Simulation summary

At the rev-vdW-DF2 level, the SiH$_{2}$ adsorption complex on clean Mo(110) (molecular adsorbate, areal density 0.89 nm⁻²) (remark: at best metastable, as a reacted form is lower in r2SCAN+rVV10) shows a shortest bond from adsorbate Si to surface Mo of 2.47 Å.
At the rev-vdW-DF2 level, SiF on the Si-terminated (110) surface of Mo$_{3}$Si shows a shortest bond from adsorbate Si to surface Mo of 2.49 Å, a shortest bond from adsorbate Si to surface Si of 2.49 Å and a F-Si bond length within the adsorbate of 1.61 Å.
At the rev-vdW-DF2 level, SiClCH3/Mo5Si3(110) (Si-terminated) shows a shortest bond from adsorbate Si to surface Mo of 2.52 Å, a C-H bond length within the adsorbate of 1.10 Å, a C-Si bond length within the adsorbate of 1.88 Å and a Si-Cl bond length within the adsorbate of 2.12 Å.
At the rev-vdW-DF2 level, SiHF$_{2}$ on Si-terminated h-MoSi$_{2}$(10$\bar{1}$1) (remark: the surface itself rearranges; a pose with a barely broken bond is lower; some starts fell apart, so it may be short-lived) shows a shortest bond from adsorbate Si to surface Mo of 2.52 Å, a shortest bond from adsorbate Si to surface Si of 2.71 Å, a shortest bond from adsorbate H to surface Mo of 1.88 Å, a longest F-Si bond length within the adsorbate of 1.64 Å and a Si-H bond length within the adsorbate of 1.68 Å.